DFT results

Within r2SCAN+rVV10, a (12-32)-oriented rhombohedral Rb12Au6O surface [R-3, no. 148] is found to have a surface energy γ of 0.21 J/m2.
Ba2Bi3 [Immm] was studied in DFT-PBEsol, where its intrinsic (phonon-limited) resistivity along the easy transport direction at 300 K equals 39.80 micro-ohm cm, its resistivity anisotropy ρ_max/ρ_min equals 12.07, its resistivity due to phonon scattering at 77 K, calculated with Ziman's formula equals 19.51 micro-ohm cm, its temperature coefficient of the phonon-limited resistivity at 300 K equals 0.337 % per K, its Drude relaxation time at 300 K equals 4.5 fs and its ħω_p (PBEsol) equals 3.65 eV.
tetragonal GaSn2Bi [I-42d, no. 122] (wavelength: 555, thickness: 200) was studied in DFT-r2SCAN (remark: only rough, in a semimetal), where its intermediate-to-maximum principal plasma frequency ratio equals 1.
Ba3Hf2O7 [I4/mmm] was studied in r2SCANh, where its calculated smallest valence-to-conduction band separation at the same k-point equals 5.08 eV, its calculated E_gap with SO coupling equals 4.99 eV, its crystallographic density Dx equals 7.74 g/cm³ and its signed distance to the hull of all other phases (positive above) equals -1 meV atom⁻¹.
Within the spin-polarised Bethe-Salpeter equation (on G0W0's levels from HSE06), double perovskite Ca2NiWO6 is found to have a lowest d-d exciton energy (BSE) of 1.44 eV.
Within DFT-r2SCAN, monoclinic TlNi3O6 [C2/m, no. 12] is found to have a largest atom-resolved magnetic moment of 0.82 Bohr magnetons, a magnetic polarization J of 0.00 T and a ferromagnetic stabilization energy relative to the lowest competing magnetic order of -11 meV per magnetic atom.
Within DFT-HSE06, monoclinic NaInSi2O6 [C2/c, no. 15] is found to have a magnetization M of 0.00 Bohr magnetons per atom.
Zr3CBi [Cmcm] was studied in r2SCAN, with independent particles, where its extinction coefficient κ of the film at a wavelength of 193 nm equals 2.38, its real part of the film's complex refractive index at 193 nm equals 1.86 and its thickness needed to block 193 nm light to OD 3 equals 44 nm.